Computed values

formula & space group & case & method & remark & density of states within about 0.4 eV of the Fermi level [states/eV per atom] \\
\hline
Nb$_2$AlTiC$_4$ & #2 & neutral missing C atom (next to 1 Al, 3 Nb and 2 Ti), supercell size: 32 atoms & r2SCAN+D3(BJ)-ATM & - & 0.247 \\
VRuRhZn & F-43m & Ti substituting for V, 1 in 8 & optB86b-vdW & - & 0.308 \\
Mo$_5$Hf$_5$Ge$_6$ & #150 & Bi incorporated on the Ge sublattice (next to 2 Ge, 5 Hf and 4 Mo), substitution level 1/12 & vdW-DF & doubtful: the average over energy may be far from the value at the Fermi level itself, and can even change the other way & 0.680 \\
Pt$_4$Ta & #87 & - & r2SCAN+SOC & - & 0.873 \\
Mg5HfAu6 & P-1 & neutral Hf-on-Mg antisite (site 1 of 3), 24-atom cell & BEEF-vdW & - & 0.453 \\
AuPdTi$_6$ & #200 & neutral missing Ti atom, supercell size: 32 atoms & HSEsol & - & 0.795 \\
Al$_2$In$_2$N$_3$P & #6 & neutral In on the P site, supercell size: 32 atoms & HSE06 & - & 0.035 \\
Ni$_3$Mg$_2$As & #194 & - & HSEsol & - & 0.363 \\